At the rev-vdW-DF2 level, Si(CH3)(OC(CH3)(CHC(CH3)(O)))/Pt(111) shows a longest C-C bond length within the adsorbate of 1.53 Å.